Simulation summary

Crystal, Space group, Functional, Result
Ba4InTe5, I4, r2SCAN+rVV10, Bader volume averaged over Ba sites 29.6 Å3; Bader volume averaged over In sites 28.3 Å3; Bader volume averaged over Te sites 53.3 Å3
rhombohedral silver(I) orthoborate, "R32, rhombohedral", r2SCAN meta-GGA, main component V_zz of the EFG tensor at Ag -14.4 ×10²¹ V/m²; Ag-site field-gradient asymmetry parameter 0.23; main component V_zz of the EFG tensor at B 2.63 ×10²¹ V/m²; B-site field-gradient asymmetry parameter 0.00; absolute value of the nuclear quadrupole coupling constant of boron 2.58 MHz; B NQR frequency ν_NQR (highest line) 1.29 MHz